Computed values

| crystal | method | remark | dissociation energy D_0 [eV] |
|---|---|---|---|
| gas-phase dissociation Si(OH)3(OEt)⁺ → Si(OH)3⁺ + OEt | ωB97M-V//ωB97X-D3(BJ) | not checked against measurements; a structure keeps a stray imaginary mode | 2.21 |